{"compound": "MgHgSi2P4", "space_group": "I-4", "system": "carriers: both", "method": "PBEsol, with HSE06's band energies", "ambipolar mobility μ_a [cm²/(V s)]": 112}